Calculated properties

Crystal	Symmetry	Case	Method	Remark	ΔE_sub [eV]
Chevrel-phase Mo3Te4	-	Cr dopant on a Mo site (Cr(Mo)), 1 in 12	r2SCAN+rVV10	doubtful: it includes the strain energy of another functional's geometry	0.65
monoclinic Pd6SnBi2	Cm, #8	Ge dopant on a Sn site (Ge(Sn)), 1 in 4	MACE-MPA-0 (machine-learned potential)	-	0.63
BaAu3Ge	C2/m	Sb substituting for Ge, 1 in 6	SG4	doubtful: it includes the strain energy of another functional's geometry	0.21
Cd5S3Te2	R3m	Cl substituting for S (site 2 of 3), 1 in 12	vdW-DF3-opt1	doubtful: it includes the strain energy of another functional's geometry	0.21
trigonal Ca2Pt6Si3	P31m, #157	As dopant on a Si site (As(Si)), 1 in 9	PET-OMat-S (machine-learned potential)	-	0.61
cubic Pd7Au	Fm-3m, #225	Pt dopant on a Pd site (Pt(Pd)) (next to 2 Au and 10 Pd), 1 in 28	PET-OMat-S (machine-learned potential)	-	-0.04
rhombohedral La8As3P3N	R-3m, #166	O dopant on a P site (O(P)), 1 in 6	DFT-r2SCAN	-	-1.69
triclinic Zr2Ti2Se5Te3	P1, #1	Bi dopant on a Te site (Bi(Te)) (site 2 of 3), 1 in 9	r2SCAN+D3(BJ)	doubtful: it includes the strain energy of another functional's geometry	1.51
stannite Cu2ZnSnS4	-	Pt dopant on a Zn site (Pt(Zn)), 1 in 4	DFT-PBEsol	-	2.02
anti-bixbyite Zn3N2	-	Ga dopant on a Zn site (Ga(Zn)), 1 in 24	DFT-r2SCAN	doubtful	0.26
Cd3SnSe4	I-42m	Pb substituting for Sn, 1 in 4	DFT-PBEsol	-	-0.32
trigonal TiPt4S3Se7	P3m1, #156	P dopant on a S site (P(S)) (site 1 of 3), 1 in 9	PET-MAD-S 1.6 (machine-learned potential)	doubtful: it includes the strain energy of another functional's geometry	0.63
trigonal TiPt2S5Se	P3m1, #156	Sb dopant on a Se site (Sb(Se)), 1 in 4	r2SCAN+D3(BJ)-ATM+SOC	-	1.92
Co3N	P6322	F substituting for N, 1 in 6	WC	doubtful: it includes the strain energy of another functional's geometry	1.64
monoclinic AlB6N7	C2, #5	In dopant on a B site (In(B)) (site 3 of 3), 1 in 24	r2SCAN+SOC	doubtful: it includes the strain energy of another functional's geometry	7.21
monoclinic Pt3In	C2/m, #12	Pb dopant on an In site (Pb(In)), 1 in 8	SCAN+rVV10	doubtful: it includes the strain energy of another functional's geometry	1.83